Simulation summary

1. hexagonal Ga2S3, substitutional arsenic on the sulfur site (site 1 of 3), 1-in-18 replacement: WC net spin magnetic moment per cell 0.950 Bohr magnetons, max. atomic spin moment ms 0.440 Bohr magnetons
2. Y-Pd-Al compound YPdAl5 in P4/mmm, no. 123, neutral vacancy on the aluminum sublattice (12-fold site), 28 atoms per supercell: DFT (PBEsol) N(E) within ~0.4 eV of EF 0.286 states/eV per atom
3. scandium aluminum boride ScAl2B6 in P6/mmm, no. 191: r2SCAN+D3(BJ) N(E) within ~0.4 eV of EF 0.149 states/eV per atom
4. V-Ir compound VIr7 in Fm-3m, no. 225, neutral oxygen interstitial, 32 atoms per supercell: r2SCAN meta-GGA N(E) within ~0.4 eV of EF 0.700 states/eV per atom
5. Fe5Al8 in I-43m, Mn substituting for Al (12-fold site), 1 in 16: r2SCAN meta-GGA N(E) within ~0.4 eV of EF 0.424 states/eV per atom, electron spin polarization in an energy window around EF -42.74 %, max. atomic spin moment ms 2.870 Bohr magnetons
6. φ-In2Ag in I4/mcm, no. 140, substitutional tungsten on the silver site, 1-in-8 replacement: DFT-LDA (remark: doubtful: it includes the strain energy of another functional's geometry) ΔE_sub 2.20 eV
7. (100)-oriented K3F2Br surface in Immm, no. 71, 12.8 Å thick: DFT (PBEsol) specific surface energy 0.28 J/m²
8. Ca-Y-Cu compound CaY2Cu in P4/mmm, no. 123, (110) surface, 4.9 Å thick: r2SCAN meta-GGA N(E) within ~0.2 eV of EF 0.834 states/eV per atom
9. titanium gallium antimonide Ti5GaSb2 in I4/mcm, no. 140, (101) surface, 4.6 Å thick: HSE06 hybrid DFT N(E) within ~0.2 eV of EF 0.750 states/eV per atom
10. Ba-Pd-Au compound Ba3Pd4Au4 in I-42m, no. 121, neutral gold-on-palladium antisite defect, 33-atom cell, chemical potentials of the pure elements: DFT (PBEsol) E_form -0.13 eV
11. cubic perovskite FeSrO3, neutral vacancy on the iron sublattice, 35-atom cell, chemical potentials of the pure elements: DFT (PBEsol) E_form 4.74 eV
12. V-Mo-Al compound V6MoAl in Pm-3, no. 200: HSE06 hybrid DFT N(E) within ~0.4 eV of EF 0.682 states/eV per atom
13. B2 InRh, substitutional magnesium on the indium site, 1-in-16 replacement: PET-OMAD-S (machine-learned potential) ΔE_sub -0.64 eV
14. Zr-Cu-In compound ZrCu9In2 in R-3m, no. 166, neutral indium-on-copper antisite defect (site 3 of 3), 36 atoms per supercell: r2SCAN meta-GGA N(E) within ~0.4 eV of EF 0.391 states/eV per atom
15. Hf4Zr2GaBi2 in Amm2: PET-OMAD-S (machine-learned potential) shear modulus (VRH average) 48.67 GPa, aggregate Young's modulus Y (VRH) 126.6 GPa, mixing energy relative to Hf6GaBi2 and Zr6GaBi2 in the P-62m structure -27.62 meV per atom, ν_VRH 0.301, speed of sound (longitudinal, polycrystalline) 3.807 km/s, transverse wave speed cT in a polycrystalline solid 2.032 km/s
16. Y-Sc-Cu compound Y5ScCu4 in P4/mmm, no. 123, (110) surface, 9.7 Å thick: HSE06 hybrid DFT vacuum work function 3.09 eV